DFT results

compound & space group & functional & remark & ΔE_mix vs. Im-3m Ta and Im-3m Au [meV atom⁻¹] \\
\hline
Ta3Au & Fm-3m & DFT (PBE) & doubtful: it includes the strain energy of another functional's geometry & 87.17 \\